Calculated properties

Task: estimate the DFT-r2SCAN result for Ca1 Pd2 Sn3 (C2/m).
Answer: mean Ca Bader volume 15.4 Å³, mean Pd Bader volume 23.8 Å³ and mean Sn Bader volume 24.5 Å³